Computed values

compound  case  theory  remark  result
self-trapped hole center in a-InGaZnO₄ (peroxide configuration, q = +2)  on atoms within a few Å of an O site at the top of the valence band, originally bonded to Zn at 1.89 Å, Zn at 1.98 Å, Zn at 2.00 Å, Zn at 2.00 Å  DD-PBE0  a learned potential made the glass; not checked against measurements, and a related check on crystals missed; a single hole may be bound too weakly; one site in one model  effective correlation energy U -0.97 eV
threefold-coordinated Si atom with one dangling bond and three C neighbours, near the interface between SiO₂ and 4H-SiC(11̄00)  0.4 Å into the 4H-SiC from interface 2  r2SCAN meta-GGA  one site in one model; a nearby site is lower; a lower state of another sort isn't counted; the same calculation in HSE06 failed its lab check  effective correlation energy U (charge 0) 0.52 eV